DFT results

SmGaTe₂ in R3̄m, no. 166; r2SCAN+rVV10; mean atomic volume: 31.5 Å^3/atom
Cs2SiS3 in C2/m; r2SCAN+rVV10; mean atomic volume: 32.5 Å^3/atom